DFT results

Q: What does r2SCAN-D4//ωB97X-D3(BJ) give for the oxidative addition of HCl to Rh(hfac)(CO) in the gas phase, giving RhH(hfac)Cl(CO) (hfac: hexafluoroacetylacetonate) (remark: the same calculation in ωB97M-V missed its lab check on activation energies)?
A: The TS enthalpy at 298 K relative to separated reactants (singlet pathway, step 2 of 2) is -103.2 kJ/mol.